Simulation summary

tialite (Al₂TiO₅), substitutional Cl impurity at the O site (Cl_O), frac. coords [0, 0.04, 0.62], Wyckoff symbol 8f
functional: HSE06 hybrid DFT
donor level (0/+) above E_v: 3.70 eV
donor level (0/+) below E_c: 1.05 eV

NbTe2 (space group Fmm2)
functional: HSE06 hybrid DFT
theoretical monolayer band gap: 0.42 eV

WMo3Se8 (space group P-6m2), (0001) surface, ending in Se over Mo, Se, Se, Mo, Se, Se and W, from the bulk band edges
functional: HSE06 hybrid DFT
ionization potential: 5.31 eV

CsOH (space group No. 62), substitutional S impurity at the O site (S_O)
functional: HSE06 hybrid DFT
transition level (0/2+) above E_v: 1.48 eV
transition level (0/2+) below E_c: 3.95 eV

HfₓZr₁₋ₓO₂ (x = 0.1) (space group No. 61), statistically disordered mixed crystal
functional: HSE06 hybrid DFT
theoretical energy gap including spin-orbit interaction: 5.42 eV
theoretical E_g^dir: 5.56 eV
theoretical bandgap bowing coefficient b: 0.27 eV

Mg₂Rh₅GeB₂ (space group No. 127), B vacancy hopping, path: the easiest
functional: r2SCAN on a learned potential's paths
activation barrier for hopping: 2.34 eV

θ-Al₂O₃ (space group No. 12), neutral O monovacancy (V_O), Wyckoff position 4i (0.5, 0, 0.76), O-rich limit
functional: r2SCAN meta-GGA
formation energy E_f: 6.78 eV

La₃Ni₂In₃(100) slab (space group No. 12), top layer In, then La
functional: r2SCAN meta-GGA
work function: 3.38 eV